With r2SCAN, we obtain for Cu2S [P43212] (+1% uniaxial strain along [110], other dimensions held) a lowest ω_opt(Γ) (< 0 if imaginary) of 51.91 cm-1. With PET-MAD-S 1.6 (machine-learned potential), we obtain for Ti4AlSi3 [I4/mmm] a lowest ω_opt(Γ) (< 0 if imaginary) of 92.27 cm-1. With PBE, we obtain for HfZr2TiSe8 [P-42m] a lowest ω_opt(Γ) (< 0 if imaginary) of -42.62 cm-1. Calculations on fluorite-type cobalt disilicide (-1.5% isotropic strain within the (111) plane) with PBEsol yield a lowest ω_opt(Γ) (< 0 if imaginary) of 345.3 cm-1. Calculations on Ge2S3Se [P3m1] with PBE+D3(BJ) yield a lowest ω_opt(Γ) (< 0 if imaginary) of 30.54 cm-1. Calculations on HfMo2CN2 [P-3m1] with MACE-MPA-0 (machine-learned potential) yield a lowest ω_opt(Γ) (< 0 if imaginary) of 62.28 cm-1. With PBEsol, we obtain for SnSi4C5 [P3m1] (-0.8% isotropic strain within the (0001) plane) a lowest ω_opt(Γ) (< 0 if imaginary) of 101.5 cm-1. Calculations on GeSi3 [Fmm2] (-0.5% uniaxial strain along [001]) with GFN1-xTB (tight binding) yield a lowest ω_opt(Γ) (< 0 if imaginary) of 101.0 cm-1. With LDA, we obtain for scandium orthotantalate [Pc] a lowest ω_opt(Γ) (< 0 if imaginary) of 135.2 cm-1. With GFN1-xTB (tight binding), we obtain for SiGe [R-3m] (-0.5% biaxial strain in the (0001) plane) a lowest ω_opt(Γ) (< 0 if imaginary) of 64.38 cm-1. Calculations on PtAs2 [Pa-3] with WC yield a lowest ω_opt(Γ) (< 0 if imaginary) of 101.7 cm-1. Calculations on K2TaNbO6 [Amm2] (+0.75% isotropic strain within the (001) plane) with PBEsol yield a lowest ω_opt(Γ) (< 0 if imaginary) of -178.3 cm-1, a mean high-frequency relative permittivity of 5.873 and a directionally averaged long-wavelength refractive index of 2.424. Experimentally, KTa0.5Nb0.5O3 (alloy) has a refractive index of 2.275 (film, at 488 nm). Calculations on InBN2 [R3m] with PBE yield a lowest ω_opt(Γ) (< 0 if imaginary) of 143.2 cm-1. With MACE-MPA-0 (machine-learned potential), we obtain for YCuOS [Pmm2] a lowest ω_opt(Γ) (< 0 if imaginary) of 93.94 cm-1. With PBE, we obtain for a 2D slab of germanium(II) sulfide (biaxial strain ε∥ = +2%) a lowest ω_opt(Γ) (< 0 if imaginary) of 89.65 cm-1. Calculations on Ir3PdGeSi3 [Pm] with PET-OMat-S (machine-learned potential) yield a lowest ω_opt(Γ) (< 0 if imaginary) of 78.17 cm-1. With r2SCAN, we obtain for Mg2GaVP4 [I-4] (-1% isotropic strain within the (100) plane) a lowest ω_opt(Γ) (< 0 if imaginary) of 95.14 cm-1. Calculations on CdZnO2 [P3m1] with PBE yield a lowest ω_opt(Γ) (< 0 if imaginary) of 66.66 cm-1. With GFN1-xTB (tight binding), we obtain for PdNi7Si8 [Cm] (remark: doubtful: it relaxed to a cell whose proportions differ from the given one's by over 8%) a lowest ω_opt(Γ) (< 0 if imaginary) of 68.97 cm-1. Calculations on Sr3Hf2ZrO9 [P-3m1] with SevenNet-0 (machine-learned potential) yield a lowest ω_opt(Γ) (< 0 if imaginary) of -115.9 cm-1. With PBE, we obtain for GeSi2O6 [C2] a lowest ω_opt(Γ) (< 0 if imaginary) of 113.9 cm-1, a mean high-frequency relative permittivity of 2.617 and a directionally averaged long-wavelength refractive index of 1.618. Calculations on quartz (silicon dioxide) [P3221] (+1% isotropic strain within the (0001) plane) with PET-OMAD-S+D3(BJ) (machine-learned potential) yield a lowest ω_opt(Γ) (< 0 if imaginary) of 123.6 cm-1. Calculations on Ti2Nb3CrN6 [Cm] with PET-OMat-S (machine-learned potential) yield a lowest ω_opt(Γ) (< 0 if imaginary) of 48.98 cm-1. Calculations on PdCo3Si4 [R3] with MACE-MPA-0 (machine-learned potential) yield a lowest ω_opt(Γ) (< 0 if imaginary) of 122.7 cm-1. With PBE, we obtain for InAlP2 [R3m] (fixed GaAlP2 cell) a lowest ω_opt(Γ) (< 0 if imaginary) of 56.76 cm-1. With rev-vdW-DF2, we obtain for As2Te2S [R3m] a lowest ω_opt(Γ) (< 0 if imaginary) of -30.70 cm-1. With PBEsol, we obtain for CaCl2 [Fm-3m] (+1.12% shear strain between [110] and [001]) a lowest ω_opt(Γ) (< 0 if imaginary) of 155.1 cm-1 and a mean high-frequency relative permittivity of 3.223. Calculations on W2CoNiSi2 [R-3m] with SevenNet-l3i5 (machine-learned potential) yield a lowest ω_opt(Γ) (< 0 if imaginary) of 110.3 cm-1. With PET-OMat-S (machine-learned potential), we obtain for a 2D slab of germanium monoselenide (biaxial strain ε∥ = -1.5%) (remark: doubtful: it relaxed to a cell whose proportions differ from the given one's by over 8%) a lowest ω_opt(Γ) (< 0 if imaginary) of 70.02 cm-1. Calculations on Zr2Si3C3Sn2 [R3m] with PET-OMat-S (machine-learned potential) yield a lowest ω_opt(Γ) (< 0 if imaginary) of -56.59 cm-1. With PBE, we obtain for B2NP [P-4m2] a lowest ω_opt(Γ) (< 0 if imaginary) of 412.1 cm-1. Calculations on CuAlSiSe4 [I-4] (+1.5% isotropic strain within the (001) plane) with PBE yield a lowest ω_opt(Γ) (< 0 if imaginary) of 70.60 cm-1.